{"formula": "CuPt₄", "sg": "I4/m, No. 87", "case": "(100) facet, 9.1 Å film", "xc": "DFT-PBEsol", "DOS near E_F (about ±0.2 eV) [states/eV per atom]": 1.514}
{"formula": "Ag₂Al", "sg": "P4/nmm, No. 129", "case": "(100) facet, 7.1 Å film", "xc": "r²SCAN+SOC", "remark": "doubtful", "DOS near E_F (about ±0.2 eV) [states/eV per atom]": 0.398}
{"formula": "IrO₆Sc₂", "sg": "P4₂/mnm, No. 136", "case": "(001) facet, 4.7 Å film", "xc": "DFT-PBEsol", "DOS near E_F (about ±0.2 eV) [states/eV per atom]": 0.712}
{"formula": "YPd2Ga", "sg": "Pnma", "case": "(100) surface, 10.9 Å film", "xc": "r²SCAN+D3(BJ)-ATM", "DOS near E_F (about ±0.2 eV) [states/eV per atom]": 0.576}
{"formula": "LaNiRuGe2", "sg": "I-4m2", "case": "(100) surface, 10.2 Å film", "xc": "DFT-PBEsol", "DOS near E_F (about ±0.2 eV) [states/eV per atom]": 0.481}
{"formula": "Au₅Cu₄", "sg": "I4/mmm, No. 139", "case": "(001) facet, 7.3 Å film", "xc": "hybrid DFT (HSE06)", "remark": "doubtful", "DOS near E_F (about ±0.2 eV) [states/eV per atom]": 0.202}
{"formula": "CoGa2Al6", "sg": "Immm", "xc": "r²SCAN+rVV10", "DOS near E_F (about ±0.2 eV) [states/eV per atom]": 0.222}
{"formula": "Co₄Ge₄ScSn₂", "sg": "I4̄2m, No. 121", "case": "(001) facet, 8.3 Å film", "xc": "r²SCAN+rVV10", "DOS near E_F (about ±0.2 eV) [states/eV per atom]": 0.542}
{"formula": "Sr4Ag", "sg": "Fdd2", "case": "(010) surface, 3.8 Å film", "xc": "DFT-PBEsol", "DOS near E_F (about ±0.2 eV) [states/eV per atom]": 1.565}
{"formula": "NTi₂", "sg": "P3̄1m, No. 162", "case": "(101̄1) facet, 6.5 Å film", "xc": "hybrid DFT (HSE06)", "DOS near E_F (about ±0.2 eV) [states/eV per atom]": 0.423}
{"formula": "Pd₂SiY", "sg": "Pnma, No. 62", "case": "(100) facet, 3.6 Å film", "xc": "r²SCAN+SOC", "DOS near E_F (about ±0.2 eV) [states/eV per atom]": 0.657}
{"formula": "GeMnTa", "sg": "P6̄2m, No. 189", "case": "(101̄0) facet, 5.6 Å film", "xc": "DFT-PBEsol", "DOS near E_F (about ±0.2 eV) [states/eV per atom]": 0.780, "near-E_F spin polarization [%]": -3.24, "largest on-site spin moment [Bohr magnetons]": 2.461}